Simulation summary

crystal	symmetry	system	theory	calculated energy band gap [eV]
SrB$_2$PtO$_6$	R$\bar{3}$, no. 148	(11$\bar{2}$0) biaxial strain, ε = +3%	HSE	3.9